1. tetragonal InMn2CuTe4 [I-42m, No. 121]: LDA (remark: doubtful) CBM effective mass 0.23 m_e